Computed values

Task: estimate the rVV10 result for a Re-for-Ta substitution (site 3 of 3) in 4H(a)-TaSe2 (1 out of 12).
Answer: substitution energy 1.0 eV

Q: What does PBEsol give for a Si-for-C substitution in V4SnC2Se (P-6m2) (1 out of 8)?
A: The substitution energy is 2.1 eV.

Q: What does HSE06 give for a F-for-S substitution (site 1 of 4) in Bi3InS6 (Cmc21) (1 out of 24) (remark: doubtful: it includes the strain energy of another functional's geometry)?
A: The substitution energy is -1.6 eV.

Task: estimate the MACE-MPA-0 (machine-learned potential) result for a Cd-for-Zn substitution in Ag2ZnF5 (Cc) (1 out of 4).
Answer: substitution energy 0.2 eV

Task: estimate the r2SCAN-L result for a Hf-for-Sc substitution (next to 2 In and 10 Sc) in Sc7In (Fm-3m) (1 out of 28) (remark: doubtful: it includes the strain energy of another functional's geometry).
Answer: substitution energy 0.2 eV

Q: What does HSE06 give for Bi substituting for Se (next to 5 Ag and 1 Te) in Ag4TeSe5 (I4/m) (1 in 15) (remark: doubtful: it includes the strain energy of another functional's geometry)?
A: The substitution energy is 0.0 eV.

Task: estimate the PET-OMat-S (machine-learned potential) result for Ge substituting for Pb in α-PbO2 (Pbcn) (1 in 8).
Answer: substitution energy -1.6 eV

Q: What does HSE06 give for an As-for-N substitution in Na5MoNO4 (Cmcm) (1 out of 4)?
A: The substitution energy is 1.0 eV.

Q: What does HSE06 give for Sb substituting for Se (site 1 of 2) in Cu3PS2Se2 (Pmn21) (1 in 8) (remark: doubtful: it includes the strain energy of another functional's geometry)?
A: The substitution energy is 1.6 eV.

Task: estimate the HSE06 result for a Na-for-Zr substitution (17-fold site) in Zr5CSb3 (P63/mcm) (1 out of 20).
Answer: substitution energy 2.0 eV

Task: estimate the HSE06 result for a Cd-for-In substitution (site 1 of 2) in Au13In3 (P-6m2) (1 out of 6) (remark: doubtful: it includes the strain energy of another functional's geometry).
Answer: substitution energy 0.0 eV

Q: What does r2SCAN give for a Cd-for-Al substitution in RuCu3Al8 (Pm-3m) (1 out of 32)?
A: The substitution energy is 1.1 eV.

Task: estimate the vdW-DF-C09 result for Sb substituting for Cd in CdZnO2 (Cmmm) (1 in 8) (remark: doubtful: it includes the strain energy of another functional's geometry).
Answer: substitution energy 0.8 eV

Q: What does r2SCAN+SOC give for a Ca-for-Y substitution in YRuCu (C2/m) (1 out of 12) (remark: doubtful: it includes the strain energy of another functional's geometry)?
A: The substitution energy is 0.7 eV.

Task: estimate the GAM result for Ti substituting for Sn in Hf2SnGeO8 (Cmm2) (1 in 4).
Answer: substitution energy -3.2 eV

Task: estimate the HSE06 result for a Se-for-I substitution (site 2 of 2) in K2ScTlI6 (R3) (1 out of 24).
Answer: substitution energy 1.7 eV